DFT results

gas-phase insertion of Ir(acac) into NH$_3$ to form IrH(acac)(NH$_2$), acac: acetylacetonate by ωB97X-D3(BJ) => Hirshfeld partial charge on the Ir atom of the first reactant 0.05 e, d(N–H) of the reacting bond in the second reactant 1.01 Å, MBO(N–H) for the reacting bond in the second reactant 1.00, Hirshfeld charge on N in the second reactant -0.33 e